{"compound": "In2GaP3", "space_group": "P3m1", "system": "Si substituting for P (site 5 of 6), 4.17% Si", "method": "vdW-DF2", "remark": "doubtful", "total magnetization of the cell [Bohr magnetons]": 0.328, "largest atomic spin magnetic moment [Bohr magnetons]": 0.066}
{"compound": "RbPb2PBr2", "space_group": "P-6m2", "system": "Se substituting for Br, 25% Se", "method": "r²SCAN", "remark": "doubtful", "total magnetization of the cell [Bohr magnetons]": 0.184, "largest atomic spin magnetic moment [Bohr magnetons]": 0.046}
{"compound": "trigonal PbBr2", "space_group": "P3m1", "system": "neutral point defect Br_{Pb} (site 2 of 3), supercell of 36 atoms", "method": "optB88-vdW", "remark": "doubtful: the moment doesn't fit the electron count, so bands are partly filled on this k-mesh", "total magnetization of the cell [Bohr magnetons]": 0.560, "largest atomic spin magnetic moment [Bohr magnetons]": 0.114}
{"compound": "LiAlS2", "space_group": "R3m", "system": "Mg substituting for Al, 1 in 7", "method": "GGA-PBE", "remark": "doubtful: the moment doesn't fit the electron count, so bands are partly filled on this k-mesh", "total magnetization of the cell [Bohr magnetons]": 0.593, "largest atomic spin magnetic moment [Bohr magnetons]": 0.110}
{"compound": "orthorhombic Ta2O5", "space_group": "Pbam", "system": "point defect Ti_{Ta}, sublattice concentration 1/8", "method": "PBEsol+U", "remark": "doubtful", "total magnetization of the cell [Bohr magnetons]": 0.114, "largest atomic spin magnetic moment [Bohr magnetons]": 0.022}
{"compound": "orthorhombic Cs2PtCl3F3", "space_group": "Fmm2", "system": "neutral point defect Va_{Cl} (site 2 of 2), supercell of 36 atoms", "method": "r²SCAN+rVV10", "total magnetization of the cell [Bohr magnetons]": 1, "largest atomic spin magnetic moment [Bohr magnetons]": 0.406}
{"compound": "rhombohedral Sc2ZnGeO6", "space_group": "R3", "system": "neutral point defect Va_{Sc} (site 2 of 2), supercell of 40 atoms", "method": "r²SCAN", "total magnetization of the cell [Bohr magnetons]": 3, "largest atomic spin magnetic moment [Bohr magnetons]": 0.627}
{"compound": "tetragonal ordered CuAl0.5Ga0.5S2", "space_group": "I-4", "system": "neutral point defect Cu_{Al}, supercell of 32 atoms", "method": "r²SCAN+rVV10", "remark": "doubtful: the moment doesn't fit the electron count, so bands are partly filled on this k-mesh", "total magnetization of the cell [Bohr magnetons]": 0.591, "largest atomic spin magnetic moment [Bohr magnetons]": 0.070}
{"compound": "half-Heusler YNiBi", "system": "neutral point defect Y_{i}, supercell of 24 atoms", "method": "GGA-PBEsol", "remark": "doubtful: the moment doesn't fit the electron count, so bands are partly filled on this k-mesh", "total magnetization of the cell [Bohr magnetons]": 0.597, "largest atomic spin magnetic moment [Bohr magnetons]": 0.044}
{"compound": "orthorhombic AlBN2", "space_group": "Pmc2_1", "system": "point defect Pb_{Al}, sublattice concentration 1/8", "method": "r²SCAN", "total magnetization of the cell [Bohr magnetons]": 1, "largest atomic spin magnetic moment [Bohr magnetons]": 0.194}
{"compound": "orthorhombic FeOF", "space_group": "Pmn2_1", "system": "neutral point defect Va_{F}, supercell of 24 atoms", "method": "GGA-PBEsol", "total magnetization of the cell [Bohr magnetons]": 0.910, "largest atomic spin magnetic moment [Bohr magnetons]": 3.288}
{"compound": "triclinic Al3P2As", "space_group": "P1", "system": "neutral point defect Al_{i}, supercell of 24 atoms", "method": "WC", "remark": "doubtful", "total magnetization of the cell [Bohr magnetons]": 0.000, "largest atomic spin magnetic moment [Bohr magnetons]": 0.000}